Calculated properties

According to rev-vdW-DF2, SiH3N(CH3)2 adsorbed on Ni/Si-terminated NiSi(111) precovered with 1.9 Me-amd per nm² (1.54 nm² cell, Me-amd: N,N'-dimethylacetamidinate) (remark: the layer rearranges into a higher form than its reference, and a lower one may exist; an adsorbed state may be short-lived; the search may have missed a lower arrangement of the layer) has a maximum Si-H bond length within the adsorbate of 1.72 Å.